Simulation summary

* Pb$_6$ZnSnSe$_3$Te$_5$ (Amm2, #38): SevenNet-0 (machine-learned potential) (remark: doubtful: the cell and its end members may not have kept one structure) excess enthalpy over a mechanical mixture of Amm2 Pb$_6$Sn$_2$Se$_3$Te$_5$ and Amm2 Pb$_6$Zn$_2$Se$_3$Te$_5$ 3.041 meV/atom